{"compound": "Si(100)-2×1 surface saturated with H–Si–Si–NH2 dimers, all oriented the same way within a row", "system": "N atom (bonded to 2 C and Zr; accepting an H bond from N; one of 4 alike) of intact adsorbed Zr(NMe2)4, 0.85 nm⁻² coverage", "method": "PBEsol ΔSCF on r²SCAN+rVV10 geometries", "remark": "its lab check passed, but had no case like this", "N 1s binding energy (referenced to the vacuum level of the adsorbate-free surface, calibrated to one measured line) [eV]": 401.72}
{"compound": "(10-10) surface of AlN with one NH2 group bound to each outermost aluminum atom and one hydrogen atom to each outermost nitrogen atom", "system": "surface N atom (bonded to 2 H and Al, and to Hf of the adsorbate; donating 2 H bonds to N; 0.1 Å above the adsorbate-free surface's top heavy atom) beside intact adsorbed Hf(NMe2)4, 1.08 nm⁻² coverage", "method": "HSE06 ΔSCF on r²SCAN+rVV10 geometries", "remark": "its lab check passed, but had no case like this", "N 1s binding energy (referenced to the vacuum level of the adsorbate-free surface, calibrated to one measured line) [eV]": 401.98, "ΔE_B(N 1s) relative to the substrate line [eV]": 1.04}
{"compound": "amorphous Al2O3 bearing 7.2 OH groups per square nanometer", "system": "N atom (in C12H31MoN4; bonded to C and Mo; one of 2 alike) of reacted Mo(NtBu)2(NMe2)2 (turned into C12H31MoN4 (with H from the slab, on O)), 0.45 nm⁻² coverage", "method": "r²SCAN ΔSCF on r²SCAN+rVV10 geometries", "remark": "its lab check passed, but had no case like this; one small patch, and a learned potential made the glass; the surface is metastable, as it has a lower form; other products may be lower", "N 1s binding energy (referenced to the vacuum level of the adsorbate-free surface, calibrated to one measured line) [eV]": 402.75}
{"compound": "Ru(0001), with a quarter layer of O in hcp hollows (2×2)", "system": "N atom (bonded to O and Co) of intact adsorbed Co(CO)3(NO), coverage 0.99 per nm²", "method": "r²SCAN ΔSCF on r²SCAN+rVV10 geometries", "remark": "its lab check passed, but had no case like this", "BE(N 1s) relative to the Fermi edge with single-line experimental calibration [eV]": 400.37}
{"compound": "α-cristobalite SiO2(101) surface with 4.9 single silanol groups per nm²", "system": "N atom (in a molecule with no bond to the surface; bonded to 2 C and Si; accepting an H bond from O; one of 2 alike) of intact adsorbed SiH2(NMe2)2, 0.61 nm⁻² coverage", "method": "r²SCAN ΔSCF on r²SCAN+rVV10 geometries", "remark": "its lab check passed, but had no case like this", "N 1s binding energy (referenced to the vacuum level of the adsorbate-free surface, calibrated to one measured line) [eV]": 404.69}
{"compound": "clean TiN(100) slab", "system": "surface N atom (bonded to 5 Ti, and to Si of the adsorbate; 0.3 Å above the adsorbate-free surface's top heavy atom) beside intact adsorbed Si(nPr)(OMe)3, 0.56 nm⁻² coverage", "method": "RPBE ΔSCF on r²SCAN+rVV10 geometries", "remark": "its lab check passed, but had no case like this", "BE(N 1s) relative to the Fermi edge with single-line experimental calibration [eV]": 397.23, "ΔE_B(N 1s) relative to the substrate line [eV]": 0.01}
{"compound": "amorphous Si3N4 terminated with 4.3 F and 4.3 NH per nm²", "system": "N atom (bonded to 2 C and Hf, and to Si of the surface) of intact adsorbed Hf(NMe2)4, 0.86 nm⁻² coverage", "method": "r²SCAN ΔSCF on r²SCAN+rVV10 geometries", "remark": "its lab check passed, but had no case like this; one small patch, and a learned potential made the glass; the surface is metastable, as it has a lower form", "N 1s binding energy (referenced to the vacuum level of the adsorbate-free surface, calibrated to one measured line) [eV]": 403.80, "ΔE_B(N 1s) relative to the substrate line [eV]": 0.99, "N 1s XPS shift due to initial-state effects, measured from the substrate's own peak [eV]": 0.94, "core-hole screening contribution to the N 1s BE shift relative to the substrate signal [eV]": 0.05}
{"compound": "bare Al(111)", "system": "N atom (bonded to 2 C and Si) of intact adsorbed SiMe2(NMe2)2, coverage 0.91 per nm²", "method": "PBEsol ΔSCF on r²SCAN+rVV10 geometries", "remark": "its lab check passed, but had no case like this; the hole is probably overscreened in this small cell; a charge-transfer final state, so the main line may lie higher", "BE(N 1s) relative to the Fermi edge with single-line experimental calibration [eV]": 400.29}
{"compound": "Mo(110)-(2×1) with 0.5 ML of O in threefold hollow sites", "system": "N atom (in C9H24HfN3; bonded to 2 C and Hf; one of 2 alike) of reacted Hf(NEtMe)4 (split into C9H24HfN3 (on Mo and O) and C3H8N (on Mo)), 0.55 nm⁻² coverage", "method": "RPBE ΔSCF on r²SCAN+rVV10 geometries", "remark": "its lab check passed, but had no case like this; other products may be lower", "BE(N 1s) relative to the Fermi edge with single-line experimental calibration [eV]": 397.83}
{"compound": "clean GaAs(110) slab", "system": "N atom (bonded to 2 C and Hf, and to Ga of the surface; one of 2 alike) of intact adsorbed Hf(NMe2)4, 0.74 nm⁻² coverage", "method": "HSE06 ΔSCF on r²SCAN+rVV10 geometries", "remark": "its lab check passed, but had no case like this", "N 1s binding energy (referenced to the vacuum level of the adsorbate-free surface, calibrated to one measured line) [eV]": 403.78}
{"compound": "SiO2 on InGaZnO4 (both amorphous)", "system": "added N atom (bonded to 1 Si at 1.78 Å, 1 Zn at 2.04 Å and 2 In at 2.07 to 2.13 Å; 1.3 Å into the amorphous InGaZnO4 from the interface) at an O vacancy with 2 N in place of 2 O beside it (charge 0; 1.0 Å into the amorphous InGaZnO4 from the interface) in a stack", "method": "r²SCAN ΔSCF on HSE06 geometries", "remark": "atoms' shifts narrowly missed their lab check; one small model of the interface; includes a wider rearrangement of the stack", "XPS binding energy of N 1s from the valence-band edge of amorphous InGaZnO4, with single-line calibration to experiment [eV]": 394.88}
{"compound": "fluorine-terminated m-HfO2(001) with a bridging F density of 7.6 nm⁻²", "system": "N atom (bonded to 2 C and Hf, and to Hf of the surface; one of 2 alike) of intact adsorbed HfCp(NMe2)3, 0.95 nm⁻² coverage", "method": "r²SCAN ΔSCF on r²SCAN+rVV10 geometries", "remark": "its lab check passed, but had no case like this; one of several forms of this termination; the surface is metastable, as it has a lower form", "N 1s binding energy (referenced to the vacuum level of the adsorbate-free surface, calibrated to one measured line) [eV]": 403.42}
{"compound": "m-HfO2(010) between W(110) electrodes", "system": "added N atom (bonded to 3 W at 2.10 to 2.19 Å and 2 Hf at 2.13 to 2.39 Å; 1.5 Å outside the electrode's outer plane) at N on O's site (1.5 Å outside the electrode's outer plane) in a stack", "method": "PBEsol ΔSCF on r²SCAN geometries", "remark": "atoms' shifts narrowly missed their lab check; one small model of the interface; atoms move off their sites; the oxide's binding energies are probably too high", "N 1s XPS peak position in binding energy (E_F = 0, calibrated to one measured peak) [eV]": 397.49}
{"compound": "bare W(110)", "system": "N atom (bonded to N, and to 3 W of the surface) of intact adsorbed N2O, coverage 0.88 per nm²", "method": "PBEsol ΔSCF on r²SCAN+rVV10 geometries", "remark": "its lab check passed, but had no case like this; at best metastable, as a reacted form is lower", "BE(N 1s) relative to the Fermi edge with single-line experimental calibration [eV]": 398.12}
{"compound": "clean anatase TiO2(101) surface", "system": "N atom (in C4H12HfN2; bonded to 2 C and Hf, and to Ti of the surface) of the adsorbed product of the step Hf(NMe2)3* → Hf(NMe2)2* + NMe2* (earlier: Hf(NMe2)4 dissociates at its bond to NMe2), 0.86 nm⁻² coverage", "method": "PBEsol ΔSCF on r²SCAN+rVV10 geometries", "remark": "its lab check passed, but had no case like this; the product may have lower forms", "N 1s binding energy (referenced to the vacuum level of the adsorbate-free surface, calibrated to one measured line) [eV]": 403.48}
{"compound": "bare Co(0001)", "system": "N atom (bonded to H and 2 C, and to Co of the surface) of intact adsorbed HNMe2, coverage 1.19 per nm²", "method": "PBEsol ΔSCF on r²SCAN+rVV10 geometries", "remark": "its lab check passed, but had no case like this", "BE(N 1s) relative to the Fermi edge with single-line experimental calibration [eV]": 399.88}
{"compound": "adsorbate-free β-Ga2O3(010)", "system": "N atom (in C6H18HfN3; bonded to 2 C and Hf, and to Ga of the surface; one of 2 alike) of the adsorbed product of the step Hf(NMe2)4 → Hf(NMe2)3* + NMe2*, 0.73 nm⁻² coverage", "method": "HSE06 ΔSCF on r²SCAN+rVV10 geometries", "remark": "its lab check passed, but had no case like this; the surface is metastable, as it has a lower form; the product may have lower forms", "N 1s binding energy (referenced to the vacuum level of the adsorbate-free surface, calibrated to one measured line) [eV]": 404.76}
{"compound": "m-phase ZrO2(010) film between TiN(001) contacts with 5.5 added oxygen atoms per square nanometer", "system": "N atom (bonded to 4 Ti at 1.99 to 2.19 Å; 3.6 Å from the defect's centre; in the electrode's outer plane) at interstitial O (2.5 Å into the monoclinic ZrO2(010) from the electrode's outer plane) in a stack", "method": "r²SCAN ΔSCF", "remark": "atoms' shifts narrowly missed their lab check; one small model of the interface; includes a wider rearrangement of the stack; atoms move off their sites", "N 1s XPS peak position in binding energy (E_F = 0, calibrated to one measured peak) [eV]": 396.17, "shift in the nitrogen 1s binding energy from its average in the interior of the electrode in the structure without the defect [eV]": -1.01}